First-principles data

Task: estimate the DD-r2SCAN result for a defect pair of a Ti dopant on a Hf site and an O vacancy defect in hafnon (HfSiO4) (ground-state structure at each charge state q) (remark: not checked against measurements).
Answer: relaxation volume (charge +2, Fermi level at the valence band top) -3.3 Å³, relaxation volume (charge +2, Fermi level at the conduction band bottom) 4.4 Å³, slope of the formation energy with tensile biaxial strain in the (001) plane (charge +2, Fermi level at the valence band top) 57 meV/%, slope of the formation energy with tensile strain under uniaxial stress along [100] (charge +2, Fermi level at the valence band top, minimum over orientations) -85 meV/% and slope of the formation energy with tensile strain under uniaxial stress along [100] (charge +2, Fermi level at the valence band top, maximum over orientations) 139 meV/%

Task: estimate the HSE06 result for a defect pair of a C dopant on a Si site and a Ga dopant on a Si site in quartz (SiO2) in P3_221 (ground-state structure at each charge state q) (remark: not checked against measurements).
Answer: change in formation energy at a hydrostatic volume change of -1.5% (charge -1, Fermi level at the valence band top) -61 meV, change in formation energy at a hydrostatic volume change of +1.5% (charge -1, Fermi level at the valence band top) 62 meV, change in formation energy at -2% biaxial strain in the (001) plane (charge -1, Fermi level at the valence band top) -127 meV, change in formation energy at +2% biaxial strain in the (001) plane (charge -1, Fermi level at the valence band top) 124 meV, change in formation energy at -1% strain under uniaxial stress along [100] in the most favourable orientation (charge -1, Fermi level at the valence band top) -62 meV and change in formation energy at +1% strain under uniaxial stress along [100] in the most favourable orientation (charge -1, Fermi level at the valence band top) -19 meV

Q: What does HSE06 give for a regular Si-O bond near the interface of amorphous SiO2 on β-Ga2O3(-201) (1.7 Å into the amorphous SiO2 from interface 1, total charge 0, reaction: Si-O + H2 → Si-H + H-O) (remark: one path at one site in one model; the bonds that change differ from those named; an end point may not be fully relaxed; more than one step, with one saddle converged; not checked against measurements)?
A: The reverse barrier is 1.59 eV.

Task: estimate the r2SCAN result for F trapped at a vacancy of Ir in IrSi in Pnma (fluorine with 1 Si and 1 Ir in its coordination shell).
Answer: vibrational energy ħω of F in the fixed host (lowest of three modes) 29 meV, vibrational energy ħω of F in the fixed host (middle of three modes) 46 meV and vibrational energy ħω of F in the fixed host (highest of three modes) 55 meV

Task: estimate the HSE06 on r2SCAN+rVV10 geometries result for baddeleyite-type (P21/c) Hf0.5Zr0.5O2 with 3.12% of O sites left empty and no charge compensation of the vacancies (in-plane lattice fixed to the polar phase's (001) plane at -2% biaxial strain, most stable orientation of this phase, one Hf16Zr16O62 special quasirandom structure) (remark: not checked against measurements).
Answer: calculated band gap (counting any defect levels) 1.80 eV

Task: estimate the r2SCAN+rVV10 result for single-layer Al2Te3 with an α-In2Se3-type structure (fixed-cell uniform switching, beginning with the fourfold-coordinated metal underneath and the sixfold-coordinated one on top, s the path length in the coordinates of every atom) (remark: not checked against measurements).
Answer: energy relative to the start at s = 2.07 Å 126.7 meV per 5-atom cell, energy relative to the start at s = 2.32 Å 137.3 meV per 5-atom cell and energy relative to the start at s = 2.61 Å 141.9 meV per 5-atom cell

Q: What does LAK + defect scattering theory give for a defect pair of N in an interstitial position and a vacancy in Ag in Fm-3m?
A: The residual resistivity in the dilute limit is 9.87 μΩ cm per at.%.

Q: What does r2SCAN give for As on O's site in wurtzite ZnO in P63mc (net spin 1 μB at charge +4 and 0 μB at charge +3) (remark: it has rearranged away from the named sites; one charge is never the lowest (negative U); the same atoms are lower as another defect; an unsure charge correction; one charge would lose its carrier to a band; such values missed their lab check)?
A: The effective phonon energy (charge +4, along the +4/+3 configuration coordinate) is 18 meV, the relaxation energy (charge +3, from the geometry of charge +4) is 0.85 eV, the Huang Rhys factor (charge +3, from the geometry of charge +4) is 33, the effective phonon energy (charge +3, along the +4/+3 configuration coordinate) is 22 meV and the emission width at 0 K (electron capture at charge +4) is 0.39 eV.

Q: What does ωB97M-V/SMD//B3LYP-D4 give for the aqueous cleavage of the Si-N bond of Si(SiH3)2(NH2)-NHSiH3 (a cluster model of silicon-rich nitride) by F⁻ (3 additional explicit water molecules, 1 M etchant, associative mechanism) (remark: this method missed its lab check; rough, as its top isn't a saddle; ωB97M-V's Si-N barriers are far below those from measured etch rates)?
A: The Gibbs energy barrier at 25 °C (largest rise from the reactants or any minimum reached first) is 77.9 kJ/mol, the log10 of the Eyring rate per bond in s⁻¹ (25 °C, 1 mol/L of etchant) is -0.9 and the log10 of the second-order Eyring rate constant per bond in L mol⁻¹ s⁻¹ (25 °C, dilute limit) is -0.9.

Task: estimate the ωB97M-V//ωB97X-D3(BJ) result for the product complex of the gas-phase ligand exchange Pt(CH3)3Cp + Al(CH3)3 → Pt(CH3)4 + Al(CH3)2Cp (spin-zero state) (remark: not checked against measurements).
Answer: enthalpy at 298 K relative to the separated reactants -22.4 kJ/mol

Q: What does LDA give for the tetragonal polymorph of Hf0.5Zr0.5O2 (P42/nmc) with 3.12% of its cation sites taken by Mg and 6.25% by Ta (zero external stress, random alloy modelled by one Zr15Hf14Ta2MgO64 SQS) (remark: not checked against measurements)?
A: The shortest edge of the pseudocubic cell is 5.009 Å, the middle edge of the pseudocubic cell is 5.011 Å and the longest edge of the pseudocubic cell is 5.105 Å.

Q: What does r2SCAN+rVV10 give for a surface Ti atom (bonded to 5 N, and to Si of the adsorbate; level with the adsorbate-free surface's top heavy atom) beside the adsorbed product of the step SiH2I2 → SiH2I* + I* on bare TiN(100) (coverage 0.86 per nm²) (remark: the program warned about the relaxation's electronic state; the product may have lower forms)?
A: The shortest bond length Ti-N is 2.09 Å, the longest bond length Ti-N is 2.16 Å and the bond length Ti-Si (to the adsorbate) is 2.64 Å.

Task: estimate the LAK on r2SCAN geometries result for an O atom (bonded to 3 In at 2.10 to 2.16 Å) in a-In–Ga–Zn–O with cation ratio In:Ga:Zn = 3:1:1 (defect-free quenched configuration #8) (remark: such values missed their lab check; a learned potential made the glass).
Answer: quadrupole coupling C_Q of ¹⁷O 4.39 MHz

Task: estimate the r2SCAN result for an O atom (bonded to 1 Ga and 2 Zn; 3.07 Å from the defect) at an O vacancy (charge 0; the missing O was bonded to 2 Ga and 1 Zn; nearest metals Ga at 1.5 Å, Ga at 1.5 Å, Zn at 2.0 Å, Ga at 2.9 Å and Zn at 3.5 Å) in amorphous In-Ga-Zn oxide (In:Ga:Zn = 1:3:2) (remark: such values missed their lab check; a learned potential made the glass).
Answer: quadrupole coupling C_Q of ¹⁷O 4.51 MHz and field-gradient asymmetry η 0.57

Q: What does PBEsol on HSE06 geometries give for a defect pair of an Al dopant on a La site and a Zr dopant on a La site in hexagonal La2O3 in P-3m1 (charge 0, spin 1/2, about Cs symmetry, nucleus: La with 7 O at 2.40 to 2.65 Å, 4.01 Å from the atom with the most spin, mean of 2 alike) (remark: hardly checked against measurements for such a metal; this charge is never the stable one; the isotropic part lacks core polarization)?
A: The isotropic ¹³⁹La hyperfine coupling a is 21.2 MHz and the axial ¹³⁹La hyperfine coupling b (A∥ = a + 2b) is 0.75 MHz.

Q: What does r2SCAN-D4/SMD//B3LYP-D4 give for the aqueous oxidation of the Ge-Si bond of Ge(OH)2-Si on an edge of a ten-atom cage cut from silicon and capped with H, as on a (100) face, with Si elsewhere (a cluster model of SiGe) by H2O2 (3 more waters included explicitly, 1 mol dm⁻³ etchant, oxidation proceeds stepwise) (remark: this method missed its lab check; the change with temperature is unreliable; ωB97M-V's barriers for Ge and SiGe are far above those from measured etch rates)?
A: The log10 of the Eyring rate per bond in s⁻¹ (80 °C, 1 mol/L of etchant) is 1.9.

Task: estimate the PBEsol on r2SCAN+rVV10 geometries result for perovskite-type SrTiO3 in which sodium replaces 1 of the strontium atoms and tantalum replaces 1 of the titanium atoms in 8 formula units (one quasirandom supercell, relaxed to zero stress, Cm, pseudocubic axes chosen so that a ≤ b ≤ c) (remark: this method missed its lab check).
Answer: optical permittivity along a 5.97, optical permittivity along b 5.96 and optical permittivity along c 5.96

Q: What does rev-vdW-DF2 give for a bilayer of GaSe-type GaInS2 (S-Ga-In-S from the bottom) on SnS2 in AbC AccA stacking (bottom-up stacking notation, uppercase anions, strained into a commensurate 1×1 cell) (remark: not checked against measurements)?
A: The interlayer spacing between the facing atomic planes is 3.026 Å, the electrostatic potential step (vacuum above minus below) is -277.3 mV, the interlayer shear mode of rigid layers is 17.0 cm-1 and the interlayer breathing mode of rigid layers is 30.6 cm-1.

Q: What does ωB97X-D3(BJ) give for the transition structure for forming Ti(CH3)Cl2 and SiH3Cl from Ti(CH3)Cl3 and SiH3 by gas-phase abstraction (S = 1/2 pathway)?
A: The Ti-Cl distance (breaking bond) is 2.25 Å, the Ti-Cl Mayer bond order (breaking bond) is 0.95, the Si-Cl distance (forming bond) is 2.82 Å and the Si-Cl Mayer bond order (forming bond) is 0.20.

Task: estimate the r2SCAN result for InSb (F-43m) with Ge on 6.25% of the Sb sites (9.0×10²⁰ cm⁻³) (periodic array of neutral dopants, at the undoped r2SCAN+rVV10 lattice) (remark: not checked against measurements).
Answer: mean linear lattice strain if the cell were freed -0.428 %, linear lattice strain per dopant density -4.75 Å³ and calculated change in the band gap from the dopants' lattice strain alone 0.078 eV

Q: What does rev-vdW-DF2 give for the HI* → H* + I* step on Si-terminated NbSi2(10-12) carrying a preadsorbed iodine density of 5.2 per nm² (periodic surface cell of 1.53 square nanometres) (remark: this method missed its lab check on clean surfaces' barriers; the surface itself rearranges; any barrier to entering the layer is left out; the saddle is mainly another motion than the bond's breaking)?
A: The energy of the transition state relative to the gas-phase reactant is -0.38 eV.

Task: estimate the rev-vdW-DF2 result for S diffusion in bulk Cu (remark: the same calculation in r2SCAN missed its lab check).
Answer: activation energy including any defect formation 1.43 eV

Q: What does LAK on r2SCAN geometries give for an O atom (bonded to 4 Zn at 1.94 to 2.07 Å) in gallium zinc oxide (amorphous, 1 Ga per 5 Zn) (defect-free quenched configuration #4) (remark: such values missed their lab check; a learned potential made the glass)?
A: The quadrupole coupling C_Q of ¹⁷O is -1.50 MHz.

Q: What does r2SCAN give for amorphous ZrB2 with one Zr atom replaced by Zn (arithmetic mean over sites) (remark: not checked against measurements; a learned potential made the glass)?
A: The substitution energy (against bulk Zn and bulk Zr) is 2.64 eV.

Task: estimate the r2SCAN result for Mg at the Σ3 (112) symmetric tilt boundary with a [1-10] tilt axis in fcc rhodium (substitutional solute on the Rh site, 1.41 atoms nm⁻²).
Answer: shortest Mg-Rh distance 2.64 Å, Bader charge of the Mg solute 1.61 e and expansion normal to the boundary, relative to the clean one 0.03 Å

Q: What does ωB97M-V/SMD//B3LYP-D4 with 12 explicit outer waters plus a DLPNO-CCSD(T) correction found without them give for the reaction [Al(H2O)6]³⁺ + C8H4O4²⁻ ⇌ [Al(C8H4O4)(H2O)4]⁺ + 2 H2O in aqueous solution (ligand, in any protonation state: phthalate) (remark: the same calculation in ωB97M-V/SMD missed its lab check; the method's mean absolute error on like measurements is 2.3 log units)?
A: The log10 of the binding constant at 25 °C is 6.9.

Task: estimate the r2SCAN result for Mn in place of Si at the coincident-lattice interface between the Si-terminated (111) face of NiSi2 and the O-terminated (0001) face of α-quartz SiO2 (substitutional on Si (2.2 Å from the interface plane, one solute per 0.88 nm²), 7:4 commensurate cells, misorientation 19.1°, SiO2 strains 2.4% and 2.4%) (remark: not checked against measurements; an idealized interface, with no sites tried inside the SiO2; the partner has distorted).
Answer: segregation energy from a substitutional site in bulk NiSi2 (negative if bound) 0.95 eV

Q: What does TASK on r2SCAN+rVV10 geometries give for a shorted capacitor of polar (Pca21) Hf0.5Zr0.5O2 (001) on Ti-ended TiN(111) and under Nb-ended NbN(111) (8 cation planes thick, ordered alloy, rock-salt TiN and rock-salt NbN strained to fit the film, abrupt single-domain model, polarization counted from cubic fluorite, at the bottom electrode) (remark: the same calculation in r2SCAN+rVV10 missed its lab check; an electrode reconstructed; electrons in the film probably pin an interface's barrier; includes any change in the interface's bonding)?
A: The change in the electron barrier on polarization switching (pointing away from the electrode minus toward it) is 0.56 eV.

Q: What does RPBE//r2SCAN+rVV10 give for the reaction F* + H* → HF(g) (recombinative desorption) at facing atoms of two dimer rows (Si-F and Ge-H) on 2×1-reconstructed Si(001) with all other surface sites terminated by H (computational cell spanning 2.36 nm^2) (remark: r2SCAN+rVV10 missed its lab check on barriers; a state with two lone dangling bonds may have a lower, spin-polarized form)?
A: The activation barrier is 2.71 eV, the reverse barrier (from the adsorbed products) is 0.16 eV and the overall barrier (largest rise from any state to a later one, desorption included) is 2.71 eV.

Q: What does RPBE give for Cu substituting for Ru at the Σ7 (321)[-111] symmetric tilt grain boundary in CsCl-type RuAl (1.0 solute atoms per nm²) (remark: not checked against measurements)?
A: The segregation energy from the same sort of site in bulk RuAl (negative if bound) (most stable site) is -0.49 eV.

Q: What does r2SCAN with half a core hole give for an O atom (neighbours Ga at 1.85 Å (which has 4 O), Ga at 1.85 Å (4 O), Ga at 1.97 Å (5 O); 2.5 Å from the defect) at an O vacancy (charge 0; the missing O was bonded to 3 Ga; nearest metals Ga at 1.5 Å, Ga at 2.0 Å, Ga at 2.1 Å, In at 3.5 Å and Ga at 3.7 Å) in indium gallium oxide (amorphous, 1 In per 5 Ga) (broadening width 1 eV, energies corrected to reproduce the experimental peak in ZnO) (remark: not checked against measurements; a learned potential made the glass)?
A: The peak cross-section of the O K-edge absorption (1st of 3 peaks) is 0.97 Mb, the peak cross-section of the O K-edge absorption (2nd of 3 peaks) is 0.84 Mb and the peak cross-section of the O K-edge absorption (3rd of 3 peaks) is 0.97 Mb.

Task: estimate the HSE06 result for a C atom (bonded to 1 P at 1.80 Å and 3 Si at 1.90 to 1.96 Å; bonded to the added P; 1.3 Å into the 4H-SiC from the interface at the Si face (0001) of 4H-SiC) at a C dangling bond (backed by three C, a C on a Si site of the top layer) with P in place of the C (charge +1; spin moment 1 μB; 0.8 Å into the 4H-SiC from the interface at the Si face (0001) of 4H-SiC) in a stack of SiO2 on the polar faces of 4H-SiC (model 4) (remark: one small model of the interface).
Answer: intrinsic-atomic-orbital (IAO) charge of C (ground state) -1.01 e